formula & case & theory & remark & energy of the segregated solute minus that of the solute on a substitutional site in bulk Ru [eV] \\
\hline
Zn at the Σ13 (31-40) symmetric tilt grain boundary about [0001] in hcp Ru & replacing Ru at the most compressed boundary site, coverage of one solute atom per 0.83 nm² & r2SCAN meta-GGA & this method missed its lab check & -0.47 \\